First-principles data

| crystal | symmetry | functional | result |
|---|---|---|---|
| InAs0.875Sb0.125/In0.25Al0.75As0.5Sb0.5 heterojunction grown on GaSb(001) | - | HSE06 + SOC | conduction band discontinuity ΔE_c (positive if higher in In0.25Al0.75As0.5Sb0.5) 1.15 eV; valence band discontinuity ΔE_v (positive if higher in InAs0.875Sb0.125) 0.0875 eV; calculated bandgap of InAs0.875Sb0.125 0.135 eV; calculated bandgap of In0.25Al0.75As0.5Sb0.5 1.38 eV |
| W9Re | R-3m | r²SCAN | total magnetic moment per atom 0.00 Bohr magnetons per atom |